Calculated properties

- Cd₂SSe (space group R3m, No. 160), neutral H in an interstitial position (Hᵢ), 48-atom cell, from the pure elements: SevenNet-l3i5 (machine-learned potential) E_form 0.7 eV
- MgScNi (001) (space group Cmcm, No. 63), 7.5 Å film: HSEsol work function 3.7 eV
- BaGa₂Ge₂ (110) (space group Cmcm, No. 63), 12.2 Å film: HSE06 (remark: doubtful: it includes the strain energy of another functional's geometry) surface energy 0.8 J/m²
- CdZnSe₂ (11-20) (space group R3m, No. 160), 4.1 Å film: MACE-MPA-0 (machine-learned potential) surface energy 0.2 J/m²